[DFT-HSE06] HfO2/Si(001) interface with a nearby oxygen vacancy, lower Si(001)/a-HfO2 interface (interface 2), 6.6 Å into the a-HfO2, site bonded to 3 Hf (remark: one site in one model; one charge is only metastable; a lower structure may be missing; this method missed its lab check): +2/0 CTL referenced to the VBM of amorphous HfO2 = 3.90 eV, (+2/0) charge transition level below the CBM of amorphous HfO2 = 1.65 eV
[DFT-r2SCAN] interstitial H atom in the vicinity of the a-HfO2/a-SiO2 interface, 0.7 Å from interface 2 in a-SiO2, bonded to 1 O for q = +1 and to 1 Hf for q = -1 (remark: one site in one model; a metastable level in HSE06; the H stays a proton, with its electrons on the stack's own atoms; its depth differs with its charge; the same calculation in HSE06 missed its lab check): +1/0 CTL referenced to the VBM of amorphous HfO2 = 4.42 eV, 0/-1 CTL referenced to the VBM of amorphous HfO2 = 1.43 eV